[r²SCAN] low-density amorphous InGaZnO4 (4.75 g/cm³), O atom (bonded to 2 In, 1 Ga and 1 Zn; 3.12 Å from the defect) at interstitial H (charge +1; as a hydroxyl; nearest metals Zn at 2.5 Å, In at 2.6 Å, Ga at 2.6 Å, Zn at 2.6 Å and Zn at 2.8 Å) (remark: not checked against measurements; a learned potential made the glass; includes a lasting rearrangement of the glass; without the cell's charged background, about 0.2 eV higher per unit of positive charge; with the core hole its sign may differ): initial-state O 1s binding-energy shift (relative to its element's mean in the defect-free film) = 0.76 eV, initial-state O 1s binding-energy shift (relative to the same atom without the defect) = -0.18 eV